Formula; Case; Theory; Remark; log10 per-collision reaction probability (HPL, 100 °C); log10 per-collision reaction probability (HPL, 200 °C); log10 per-collision reaction probability (HPL, 300 °C); log10 per-collision reaction probability (HPL, 400 °C)
homogeneous gas reaction in which TaH(CH₃)₂Cl₂ and SiH₄ swap ligands to yield TaH₂(CH₃)Cl₂ and SiH₃CH₃; -; transition-state theory with Eckart tunneling on ωB97M-V//ωB97X-D3(BJ); not checked against measurements; -18.8; -15.9; -14.0; -12.7
homogeneous gas reaction in which WO₂Cl₂ and BBr₃ swap ligands to yield WO₂BrCl and BBr₂Cl; -; transition-state theory with Eckart tunneling on ωB97M-V//ωB97X-D3(BJ); not checked against measurements; -10.2; -9.3; -8.7; -8.3
gas-phase reaction Ru(C2H5)Cp(CO)2 + SiH(OSiH3)3 → RuH(C2H5)(CO)2 + Si(OSiH3)3(cyclo[CHCHCHCHCH]); "second reactant: a molecular model of a hydride; surface modeled: silica"; transition-state theory with Eckart tunneling on ωB97M-V//ωB97X-D3(BJ); not checked against measurements; -33.2; -27.8; -24.2; -21.7
gas-phase protolysis TiCpCl2F + HF → TiCpClF2 + HCl; -; transition-state theory with Eckart tunneling on ωB97M-V//ωB97X-D3(BJ); this method missed its lab check on rates; -8.3; -7.5; -7.0; -6.6